Calculated properties

Calculations on zinc incorporated on the aluminum sublattice (ZnAl) in NaAlSi (P4/nmm) (1-in-8 doping, with +0.75% equibiaxial strain parallel to (001)) with PET-OMat-S (machine-learned potential) yield a substitutional energy of 0.3 eV.